Calculated properties

When the aqueous cleavage of the Si-O bond of Si-OH at a corner of the cube Si8O12, whose other corners bear H (a cluster model of SiO2) by H3PO4 (3 extra explicit H2O, [etchant] = 1 M, associative pathway) is calculated with LC-ωPBE-D3(BJ)/SMD//B3LYP-D4 (remark: this method missed its lab check; the change with temperature is unreliable; a structure keeps a stray imaginary mode; the vibrations don't confirm a saddle), the log10 of the Eyring rate per bond in s⁻¹ (80 °C, 1 mol/L of etchant) is 0.2 and the log10 of the Eyring rate per bond in s⁻¹ (160 °C, 1 mol/L of etchant) is 0.3.

When Si–O bond scission in Si(CH$_{3}$)(OH)$_{2}$-OSiH$_{3}$, a molecular model of low-k organosilicate glass, via acidic hydrolysis with H$_{3}$O⁺ in water (6 extra explicit H2O, [etchant] = 1 M, associative pathway) is calculated with PBE0-D3(BJ)/SMD//B3LYP-D4 (remark: this method missed its lab check; the change with temperature is unreliable; probably too high, as the hydronium must stay beside the bond), the log10 of the Eyring rate per bond in s⁻¹ (80 °C, 1 mol/L of etchant) is -0.3 and the log10 of the Eyring rate per bond in s⁻¹ (160 °C, 1 mol/L of etchant) is 0.5.

We ran LC-ωPBE-D3(BJ)/SMD//B3LYP-D4 on the aqueous cleavage of the Si-O bond of Si(CH3)2(OH)-OSi(OH)3 (a cluster model of a low-k organosilicate) by HF with HCl (3 further explicit waters, etchant at 1 mol/L, its parts already together, associative path) (remark: this method missed its lab check; the change with temperature is unreliable) and found that its log10 of the Eyring rate per bond in s⁻¹ (80 °C, 1 mol/L of preassociated etchant) is 2.7.

We ran DLPNO-CCSD(T)/CBS//B3LYP-D4 plus ωB97M-V/SMD solvation on the cleavage of the B–O bond in the borosilicate glass model cluster B(OH)$_{2}$-OSi(OH)$_{3}$ by aqueous H$_{3}$PO$_{4}$ (no extra explicit waters, [etchant] = 1 mol/L, by an associative mechanism) (remark: this method missed its lab check; the change with temperature is unreliable) and found that its log10 of the Eyring rate per bond in s⁻¹ (80 °C, 1 mol/L of etchant) is 2.8 and its log10 of the Eyring rate per bond in s⁻¹ (160 °C, 1 mol/L of etchant) is 3.0.

We ran PBE0-D3(BJ)/SMD//B3LYP-D4 on the attack of aqueous F⁻, accompanied by NH$_{4}$⁺, that breaks the Si–Si bond of the Si cluster model SiH$_{2}$(OH)-SiH$_{3}$ (microsolvated by 3 additional H2O, c(preassociated etchant) = 1 mol/L, associative path) (remark: this method missed its lab check; the change with temperature is unreliable) and found that its log10 of the Eyring rate per bond in s⁻¹ (80 °C, 1 mol/L of preassociated etchant) is 2.6.

When Ti–O bond cleavage in Ti(OH)$_{3}$-OTi(OH)$_{3}$ (TiO$_{2}$ cluster model) by HF$_{2}$⁻ and NH$_{4}$⁺ in aqueous solution (3 extra explicit H2O, [preassociated etchant] = 1 M, via initial coordination of the entering group to the metal) is calculated with r2SCAN-D4/SMD//B3LYP-D4 (remark: this method missed its lab check; the change with temperature is unreliable; B3LYP-D4 and ωB97M-V disagree, so the saddle may be misplaced; the metal has fewer neighbors than in many solids, so may react far more easily than its film; the metal may hold too few waters; ωB97M-V's barriers on metals are below measured ones; forms with a further bridge, which can be much lower, were left out), the log10 of the Eyring rate per bond in s⁻¹ (80 °C, 1 mol/L of preassociated etchant) is 5.2.

When the aqueous cleavage of the Ge-O bond of Ge(OH)3-OGe(OH)3 (a cluster model of GeO2) by F⁻ (4 further explicit waters, etchant at 1 mol/L, associative path) is calculated with PBE0-D3(BJ)/SMD//B3LYP-D4 (remark: this method missed its lab check; the change with temperature is unreliable), the log10 of the Eyring rate per bond in s⁻¹ (80 °C, 1 mol/L of etchant) is 4.3.

We ran ωB97M-V/C-PCM//B3LYP-D4 on Si-Si bond oxidation by H$_{2}$SO$_{5}$ in water (silicon cluster model SiH$_{2}$(OH)-SiH$_{3}$) (1 mol dm⁻³ preassociated etchant, 3 further water molecules treated explicitly, oxidation in more than one elementary step) (remark: this method missed its lab check; the change with temperature is unreliable) and found that its log10 of the Eyring rate per bond in s⁻¹ (80 °C, 1 mol/L of preassociated etchant) is -2.9 and its log10 of the Eyring rate per bond in s⁻¹ (130 °C, 1 mol/L of preassociated etchant) is -2.0.

We ran PBE0-D3(BJ)/SMD//B3LYP-D4 on the aqueous cleavage of the Ge-Si bond of Ge(SiH3)(OH)2-SiH3 (a cluster model of SiGe) by OH⁻ (6 further explicit waters, etchant at 1 mol/L, associative path) (remark: this method missed its lab check; the change with temperature is unreliable; ωB97M-V's barriers for Ge and SiGe are far above those from measured etch rates) and found that its log10 of the Eyring rate per bond in s⁻¹ (80 °C, 1 mol/L of etchant) is 0.7.

When the aqueous cleavage of the Ti-O bond of Ti(OH)3-OTi(OH)3 (a cluster model of TiO2) by acid hydrolysis with H3O⁺ (3 further explicit waters, etchant at 1 mol/L, hydrolysis) is calculated with ωB97M-V/C-PCM//B3LYP-D4 (remark: this method missed its lab check; the change with temperature is unreliable; the metal has fewer neighbors than in many solids, so may react far more easily than its film; the metal may hold too few waters; ωB97M-V's barriers on metals are below measured ones; forms with a further bridge, which can be much lower, were left out), the log10 of the Eyring rate per bond in s⁻¹ (80 °C, 1 mol/L of etchant) is 5.6 and the log10 of the Eyring rate per bond in s⁻¹ (160 °C, 1 mol/L of etchant) is 6.9.

When the aqueous oxidation of the Si-Sb bond of SiH2(OH)-SbH2 (a cluster model of antimony-doped silicon) by peracetic acid (3 additional explicit water molecules, 1 M etchant, stepwise oxidation) is calculated with ωB97M-V/C-PCM//B3LYP-D4 (remark: this method missed its lab check), the log10 of the Eyring rate per bond in s⁻¹ (25 °C, 1 mol/L of etchant) is -3.8.

When Hf–O scission in HfO$_{2}$ by NH$_{2}$OH(aq) (attacking atom: O, cluster model: Hf(OH)$_{3}$-OHf(OH)$_{3}$) (1 M etchant, 3 more waters treated explicitly, bond from the metal to the incoming group forms first) is calculated with r2SCAN-D4/SMD//B3LYP-D4 (remark: this method missed its lab check; the change with temperature is unreliable; the metal has fewer neighbors than in many solids, so may react far more easily than its film; the metal may hold too few waters; ωB97M-V's barriers on metals are below measured ones; forms with a further bridge, which can be much lower, were left out), the log10 of the Eyring rate per bond in s⁻¹ (80 °C, 1 mol/L of etchant) is 5.6.

We ran PBE0-D3(BJ)/SMD//B3LYP-D4 on the aqueous cleavage of the Ge-Ge bond of Ge(GeH3)(OH)F-GeH3 (a cluster model of germanium) by F⁻ (3 further explicit waters, etchant at 1 mol/L, associative path) (remark: this method missed its lab check; the change with temperature is unreliable; ωB97M-V's barriers for Ge and SiGe are far above those from measured etch rates) and found that its log10 of the Eyring rate per bond in s⁻¹ (80 °C, 1 mol/L of etchant) is -8.4.

When NH$_{3}$-promoted Si–C hydrolysis in water of Si(OH)$_{2}$F-CH$_{3}$ (a cluster model of low-k organosilicate glass) (3 extra explicit H2O, [etchant] = 1 M, associative pathway) is calculated with PBE0-D3(BJ)/SMD//B3LYP-D4 (remark: this method missed its lab check; the change with temperature is unreliable), the log10 of the Eyring rate per bond in s⁻¹ (80 °C, 1 mol/L of etchant) is -10.4.

When HF$_{2}$⁻-induced splitting of Zr(OH)$_{3}$-OZr(OH)$_{3}$ (ZrO$_{2}$ model cluster) at its Zr–O bond under aqueous conditions (1 M etchant, 3 more waters treated explicitly, bond from the metal to the incoming group forms first) is calculated with ωB97M-V/C-PCM//B3LYP-D4 (remark: this method missed its lab check; the change with temperature is unreliable; the metal has fewer neighbors than in many solids, so may react far more easily than its film; the metal may hold too few waters; ωB97M-V's barriers on metals are below measured ones; forms with a further bridge, which can be much lower, were left out), the log10 of the Eyring rate per bond in s⁻¹ (80 °C, 1 mol/L of etchant) is 6.1.

We ran LC-ωPBE-D3(BJ)/SMD//B3LYP-D4 on cleavage of the Sn-O bond of a Sn(OH)$_{3}$-OGa(OH)$_{2}$(H$_{2}$O) model cluster (oxide of In, Ga, Zn or Sn, e.g. IGZO, ITO) by HF in water (1 M etchant, 3 more waters treated explicitly, bond from the metal to the incoming group forms first) (remark: this method missed its lab check; the change with temperature is unreliable; the metal has fewer neighbors than in many solids, so may react far more easily than its film; the metal may hold too few waters; ωB97M-V's barriers on metals are below measured ones; forms with a further bridge, which can be much lower, were left out) and found that its log10 of the Eyring rate per bond in s⁻¹ (80 °C, 1 mol/L of etchant) is 5.4.

We ran ωB97M-V/C-PCM//B3LYP-D4 on OH⁻-induced splitting of Si(GeH$_{3}$)(OH)$_{2}$-GeH$_{3}$ (SiGe model cluster) at its Si–Ge bond under aqueous conditions (A-type (associative) path, +1 explicit H2O, 1 M etchant) (remark: this method missed its lab check; the change with temperature is unreliable; with so few waters the barrier may be far off; ωB97M-V's barriers for Ge and SiGe are far above those from measured etch rates) and found that its log10 of the Eyring rate per bond in s⁻¹ (80 °C, 1 mol/L of etchant) is 5.2.

We ran ωB97M-V/C-PCM//B3LYP-D4 on F⁻(aq) cleavage of Si-O in Si(CH$_{2}$OH)(OH)$_{2}$-OSiH$_{3}$, a model cluster for a low-k film or a monolayer of silane (3 extra explicit H2O, [etchant] = 1 M, associative pathway) (remark: this method missed its lab check; the change with temperature is unreliable) and found that its log10 of the Eyring rate per bond in s⁻¹ (80 °C, 1 mol/L of etchant) is 3.5.

When the oxidation reaction between H$_{2}$O$_{2}$(aq) and the germanium-silicon bond of Ge(OSiH$_{3}$)(SiH$_{3}$)$_{2}$-SiH$_{3}$ (cluster representation of SiGe with its native oxide on top) (3 additional explicit water molecules, 1 M etchant, stepwise oxidation) is calculated with ωB97M-V/SMD//B3LYP-D4 (remark: this method missed its lab check; the change with temperature is unreliable; ωB97M-V's barriers for Ge and SiGe are far above those from measured etch rates), the log10 of the Eyring rate per bond in s⁻¹ (80 °C, 1 mol/L of etchant) is -3.2.

We ran PBE0-D3(BJ)/SMD//B3LYP-D4 on the aqueous cleavage of the Si-O bond of SiH2(SiH3)-OH (a cluster model of silicon) by water (helped by H3PO4) (3 further explicit waters, etchant at 1 mol/L, associative path) (remark: this method missed its lab check; the change with temperature is unreliable) and found that its log10 of the Eyring rate per bond in s⁻¹ (80 °C, 1 mol/L of etchant) is 2.3 and its log10 of the Eyring rate per bond in s⁻¹ (160 °C, 1 mol/L of etchant) is 2.6.

We ran PBE0-D3(BJ)/SMD//B3LYP-D4 on NH$_{3}$-promoted Si–C hydrolysis in water of Si(OSiH$_{3}$)$_{2}$(OH)-CH$_{3}$ (a cluster model of low-k organosilicate glass) (3 extra explicit H2O, [etchant] = 1 M, associative pathway) (remark: this method missed its lab check; the change with temperature is unreliable) and found that its log10 of the Eyring rate per bond in s⁻¹ (80 °C, 1 mol/L of etchant) is -12.4.

We ran ωB97M-V/C-PCM//B3LYP-D4 on OH⁻-induced splitting of SiH$_{2}$(GeH$_{3}$)-GeH$_{3}$ (SiGe model cluster) at its Si–Ge bond under aqueous conditions (no extra explicit waters, [etchant] = 1 mol/L, by an associative mechanism) (remark: this method missed its lab check; the change with temperature is unreliable; with so few waters the barrier may be far off; ωB97M-V's barriers for Ge and SiGe are far above those from measured etch rates) and found that its log10 of the Eyring rate per bond in s⁻¹ (80 °C, 1 mol/L of etchant) is 8.6.

When the oxidative attack of H$_{2}$O$_{2}$ together with HCl on the Si–Si bond of the silicon model cluster SiF$_{3}$-SiH$_{3}$ in water (1 mol dm⁻³ preassociated etchant, 3 further water molecules treated explicitly, oxidation in more than one elementary step) is calculated with DLPNO-CCSD(T)/CBS//B3LYP-D4 plus ωB97M-V/SMD solvation (remark: this method missed its lab check; the change with temperature is unreliable), the log10 of the Eyring rate per bond in s⁻¹ (80 °C, 1 mol/L of preassociated etchant) is 1.5.

When wet-chemical oxidation of the Si-C bond of Si(OSiH$_{3}$)(OH)$_{2}$-CH$_{3}$ (low-k organosilicate cluster model) by aqueous CH3CO3H (3 additional explicit water molecules, 1 M etchant, stepwise oxidation) is calculated with ωB97M-V/C-PCM//B3LYP-D4 (remark: this method missed its lab check; the change with temperature is unreliable; B3LYP-D4 and ωB97M-V disagree, so the saddle may be misplaced; probably too high, as this functional overestimates saddles with a long O-O bond), the log10 of the Eyring rate per bond in s⁻¹ (80 °C, 1 mol/L of etchant) is -13.7.

When the oxidation of the Si–H bond in the silicon cluster model SiH$_{2}$(SiH$_{3}$)–H by peracetic acid in water (single-step oxidation in 1 M etchant, 3 extra water molecules treated explicitly) is calculated with LC-ωPBE-D3(BJ)/SMD//B3LYP-D4 (remark: this method missed its lab check; the change with temperature is unreliable), the log10 of the Eyring rate per bond in s⁻¹ (80 °C, 1 mol/L of etchant) is -12.2.

We ran DLPNO-CCSD(T)/CBS//B3LYP-D4 plus ωB97M-V/SMD solvation on Si-C bond cleavage of the SiF$_{3}$-C$_{2}$H$_{5}$ cluster by the OH⁻ anion in aqueous solution (pristine or plasma-exposed low-k film model) (3 extra explicit H2O, [etchant] = 1 M, associative pathway) (remark: this method missed its lab check; the change with temperature is unreliable) and found that its log10 of the Eyring rate per bond in s⁻¹ (80 °C, 1 mol/L of etchant) is -9.5.

We ran PBE0-D3(BJ)/SMD//B3LYP-D4 on the SiH(OH)$_{2}$-GeH$_{3}$ + ClO⁻ reaction in aqueous solution (Si–Ge bond oxidation, SiGe cluster model) (3 additional explicit water molecules, 1 M etchant, stepwise oxidation) (remark: this method missed its lab check; the change with temperature is unreliable; only the oxidant's O transfer was searched, and its Cl transfer may be much faster; ωB97M-V's barriers for Ge and SiGe are far above those from measured etch rates) and found that its log10 of the Eyring rate per bond in s⁻¹ (80 °C, 1 mol/L of etchant) is 5.8.

We ran ωB97M-V/C-PCM//B3LYP-D4 on the aqueous cleavage of the Si-H bond of Si(SiH3)3-H (a cluster model of silicon) by HF2⁻ (no further explicit waters, etchant at 1 mol/L, associative path) (remark: this method missed its lab check; the change with temperature is unreliable; with so few waters the barrier may be far off) and found that its log10 of the Eyring rate per bond in s⁻¹ (80 °C, 1 mol/L of etchant) is 0.6.

When the wet-etch step in which H$_{3}$PO$_{4}$ in water breaks the In-O bond of the In$_{2}$O$_{3}$ cluster model In(OH)F(H$_{2}$O)-OIn(OH)$_{2}$(H$_{2}$O) (1 M etchant, 3 more waters treated explicitly, bond from the metal to the incoming group forms first) is calculated with LC-ωPBE-D3(BJ)/SMD//B3LYP-D4 (remark: this method missed its lab check; the metal has fewer neighbors than in many solids, so may react far more easily than its film; the metal may hold too few waters; ωB97M-V's barriers on metals are below measured ones; forms with a further bridge, which can be much lower, were left out), the log10 of the Eyring rate per bond in s⁻¹ (25 °C, 1 mol/L of etchant) is 4.5.

We ran PBE0-D3(BJ)/SMD//B3LYP-D4 on the wet-etch step in which HF in water breaks the Sn-O bond of the SnO$_{2}$ cluster model SnF$_{3}$-OSn(OH)$_{3}$ (1 M etchant, 3 more waters treated explicitly, bond from the metal to the incoming group forms first) (remark: this method missed its lab check; the change with temperature is unreliable; the metal has fewer neighbors than in many solids, so may react far more easily than its film; the metal may hold too few waters; ωB97M-V's barriers on metals are below measured ones; forms with a further bridge, which can be much lower, were left out) and found that its log10 of the Eyring rate per bond in s⁻¹ (80 °C, 1 mol/L of etchant) is 3.2.

When the wet-etch step in which HF in water breaks the Si-O bond of the SiO$_{2}$ cluster model SiF$_{3}$-OSiH$_{3}$ (A-type (associative) path, +1 explicit H2O, 1 M etchant) is calculated with PBE0-D3(BJ)/SMD//B3LYP-D4 (remark: this method missed its lab check; the change with temperature is unreliable), the log10 of the Eyring rate per bond in s⁻¹ (80 °C, 1 mol/L of etchant) is 1.9.

When water attack on cluster-modeled WO$_{3}$ (WO$_{2}$(OH)-OWO$_{2}$OH) with W-O bond rupture in aqueous solution (extra explicit H2O: 2, medium: pure water, reaction: hydrolysis) is calculated with LC-ωPBE-D3(BJ)/SMD//B3LYP-D4 (remark: this method missed its lab check; the change with temperature is unreliable; rough, as its top isn't a saddle; the metal has fewer neighbors than in many solids, so may react far more easily than its film; the metal may hold too few waters; ωB97M-V's barriers on metals are below measured ones; forms with a further bridge, which can be much lower, were left out), the log10 of the Eyring rate per bond in s⁻¹ (80 °C, in pure water) is 9.2 and the log10 of the Eyring rate per bond in s⁻¹ (160 °C, in pure water) is 9.9.